Calculated properties

When a neutral Te atom on Si's site in clean silicon (001) surface with a 2×1 reconstruction (2.36 nm² cell) is calculated with rev-vdW-DF2//r2SCAN+rVV10 (remark: r2SCAN+rVV10 missed its lab check; a structure isn't fully relaxed; includes a rearrangement of the surface; its electronic state is in doubt; may include the trapping of the dopant's carrier), the fourth-layer segregation energy under a dimer row, referenced to the ninth layer, negative if favourable is -1.23 eV.